Simulation summary

We ran r2SCAN+U on orthorhombic AgNiPdO₄ (space group Imma) and found that its volume per atom is 12 Å³/atom.